Simulation summary

- Ba<sub>2</sub>Pt<sub>2</sub>Al (R-3m), (11-20) surface plane, 6.5 Å film: r²SCAN workfunction 2.26 eV